MoNbS₃Se (P3m1), at 1 GPa | LDA | electronic density of states near the Fermi level (within about 0.2 eV): 0.457 states/eV per atom
ZrTe₂ (P-3m1), +2% biaxial strain in the (0001) plane | PBE+D3(BJ) | electronic density of states near the Fermi level (within about 0.2 eV): 0.314 states/eV per atom | average band velocity magnitude at EF: 4.848 10⁵ m/s | energy difference ΔE with respect to the unstrained lattice: 5.272 meV per atom | average in-plane stress (tensile positive): 1.573 GPa